Formula & Case & Theory & Remark & Oxygen–hydrogen bond length [angstrom] & Oxygen–zirconium bond length [angstrom] & Δz above the uppermost heavy atom of the adsorbate-free surface [angstrom] \\
\hline
monoclinic HfO$_2$($\bar{1}$11) hydroxylated to 2.3 bridged and 2.3 terminal OH groups/nm² & O atom (in C4H13N2OZr; bonded to H and Zr) of the adsorbed product of the step O-Zr(NMe2)3* + H2O → O-Zr(NMe2)2(OH)* + HNMe2 (earlier: Zr(NMe2)4 binds at O-H and loses NMe2 as HNMe2), surface concentration Γ = 0.76 nm⁻² & r2SCAN+rVV10 & the product may have lower forms & 0.95 & 1.96 & 2.8 \\